First-principles data

Compound	Symmetry	Case	Theory	Remark	E_surf [J m-2]
La2MnAlSi2	P-3m1	(01-14) surface	r2SCAN	-	1.0
Fe5BeB2(105) surface	I4/mcm	-	r2SCAN	-	2.9
Tl6IrO12	R-3	(21-31) surface	r2SCAN	-	0.7
GdCuZn2Cr8S16	R3m	(10-11) surface	r2SCAN	perhaps lowered by a distortion	0.8
Zr4O(001) surface	Cmce	-	r2SCAN	-	1.8
Co8NiGe(111) surface	Cmmm	-	r2SCAN	-	2.3
LiLa4ScTiO10(11-4) surface	P21	-	r2SCAN	-	1.1
Cr3W2O15(110) surface	I-4	no spin	r2SCAN	-	0.3